Formula  Symmetry  Case  Functional  Remark  Theoretical VBM–CBM gap [eV]  measured
cubic Rh2 Sc1 Zr1  Fm-3m  -  PBEsol+DMFT  -  0.00  -
monoclinic tungsten trifluoride (WF3)  C2/m  +2.4% biaxial strain in the (001) plane  rVV10  -  0.55  -
monoclinic Al1 Si1 Te3  C2/m  -  r2SCAN meta-GGA  -  1.40  -
hexagonal Al1 Au1 Zr1  P6_3/mmc  +3% uniaxial strain along [11-20], other dimensions held  HSEsol  -  0.00  -
orthorhombic Ba1 I1 Se1  Immm  -  evGW0@PBEsol  -  3.93  -
tetragonal Ga1 P1 Pd5  P4/mmm  -  optB88-vdW  -  0.00  -
rhombohedral Cu3 Mn1  R-3m  -  DFT (PBEsol)  not the ground state  0.00  -
tetragonal Sn1 Ti2 Zn1  P4/mmm  on the lattice of Ti2ZnAl  HSE06 hybrid DFT  -  0.00  -
pyrite-type tin dioxide  -  +1% uniaxial strain along [111], other dimensions held  DD-RSH-CAM  -  3.60  unstrained SnO2 (rutile, P42/mnm): band gap 3.7 eV (0 K)
rhombohedral Ga1 O3 Sc1  R3c  -  HSE06 hybrid DFT  -  5.74  -
tetragonal Cd1 Mg5 O8 Zn2  P4/mmm  -  LMBJ  -  2.84  -
monoclinic Ag2 In2 S3 Se1  C2  -  evGW0@r²SCAN  -  1.18  -
AgAlS2  P42/m  -  HSE06 hybrid DFT  -  4.07  AgAlS2 (chalcopyrite, I-42d): band gap 3.13 eV
rhombohedral Hg3 Mg1 Se1 Te3  R3m  -0.8% biaxial strain in the (0001) plane  HSE06 hybrid DFT  -  0.19  -
monoclinic Ag1 Al4 Au4 Sr2 Zn1  C2/m  -  r2SCAN meta-GGA  -  0.00  -
tetragonal silicon carbide (SiC)  P4_2/mnm  -  WC  -  1.96  SiC (4H): band gap 3.2 eV (approximate value)